ZnInGaO4 in R3m, Al_i center
functional: DD-RSH-CAM
remark: the guest may have taken a host atom's site; this charge state isn't settled
closest aluminum–oxygen distance, charge state +3: 1.75 Å